When Mo(CH2CHCH2)4(g) + 12 H2O(g) → Mo(s) + 12 CO(g) + 22 H2(g) is calculated with ωB97M(2) with measured sublimation enthalpies (remark: the same calculation in ωB97M-V missed its lab check), the reaction enthalpy at 298 K is 13.36 eV. When the reaction Ru(CH2CHCHCH2)(CO)3(g) + 4 (CH3)2NNH2(g) → Ru(s) + 4 CH3NCH2(g) + 4 HCN(g) + 3 CO(g) + 7 H2(g) is calculated with CCSD(T) with measured sublimation enthalpies, the reaction enthalpy at 298 K is 5.96 eV. We ran ωB97M-V with measured sublimation enthalpies on the reaction Ir(MeCp)(cod)(g) + 75/2 N2O(g) → Ir(s) + 14 CO2(g) + 75/2 N2(g) + 19/2 H2O(g) (cod: 1,5-cyclooctadiene) (remark: this method missed its lab check) and found that its reaction enthalpy at 298 K is -115.75 eV. We ran ωB97M(2) with measured sublimation enthalpies on the reaction Rh(acac)(cod)(g) + 23/4 HCHO(g) → Rh(s) + 27/4 CH2CO(g) + CO(g) + 17/4 CH4(g) (acac: acetylacetonate, cod: 1,5-cyclooctadiene) (remark: the same calculation in ωB97M-V missed its lab check) and found that its reaction enthalpy at 298 K is 1.50 eV. When the formation of solid NiSi2 from gaseous Ni(CO)4 and Si2H6 with release of 4 CO(g) and 3 H2(g) is calculated with ωB97M(2) with measured sublimation enthalpies and rev-vdW-DF2's formation energy of the solid (remark: the same calculation in ωB97M-V missed its lab check), the reaction enthalpy at 298 K is 2.39 eV.